[GFN1-xTB (tight binding)] Nb₂TiPtS₈ [No. 156], at 4.5 GPa: density of states within about 0.4 eV of the Fermi level = 0.906 states/eV per atom
[DFT (r2SCAN)] V₃TaB₄ [No. 8], Imm2 order: density of states within about 0.4 eV of the Fermi level = 0.290 states/eV per atom, energy relative to the Cm order = -3.658 meV/atom
[DFT (r2SCAN)] Ti3TaCo4Al4 [Pmm2], +1% biaxial strain in the (001) plane: density of states within about 0.4 eV of the Fermi level = 0.946 states/eV per atom, energy relative to the unstrained cell = 1.794 meV/atom, mean in-plane stress, positive in tension = 1.922 GPa
[DFT-LDA] BiPd₂Y [No. 221] (remark: doubtful): density of states within about 0.4 eV of the Fermi level = 0.362 states/eV per atom
[rVV10+SOC] U4B3C5 [Pmm2], +3.6% uniaxial strain along [100]: density of states within about 0.4 eV of the Fermi level = 1.423 states/eV per atom
[LAK] Mn₂PbN₃ [No. 63]: density of states within about 0.4 eV of the Fermi level = 0.530 states/eV per atom
[SCAN+rVV10] W₃Sr₂O₈ [No. 12] (remark: doubtful: a missing or small moment may come from starting with too little spin, or none): density of states within about 0.4 eV of the Fermi level = 0.127 states/eV per atom
[DFT (r2SCAN)] Mo₂AsN [No. 25]: density of states within about 0.4 eV of the Fermi level = 0.595 states/eV per atom
[SCAN] W3ReO12 [I4mm]: density of states within about 0.4 eV of the Fermi level = 0.150 states/eV per atom
[SOGGA11] Pt3PbSb2 [Cmcm]: density of states within about 0.4 eV of the Fermi level = 0.448 states/eV per atom
[vdW-DF-cx] PbSn₃Li₂Te₆ [No. 12], on the lattice of Li2Sn3GeTe6: density of states within about 0.4 eV of the Fermi level = 0.348 states/eV per atom
[DFT (PBEsol)] MoRbTeO₆ [No. 162]: density of states within about 0.4 eV of the Fermi level = 0.281 states/eV per atom, spin polarisation near the Fermi level = 15.13 %, largest spin moment on one atom = 0.342 μB, energy relative to the P312 order = 42.14 meV/atom